Formula	System	Theory	Electronic density of states near the Fermi level (within about 0.2 eV) [states/eV per atom]
YMg<sub>2</sub>As<sub>2</sub>	thin film exposing the (11-20) face, thickness t ≈ 11 Å (ordered-cell indices), In substitution at the outermost Mg sites	BLYP	0.320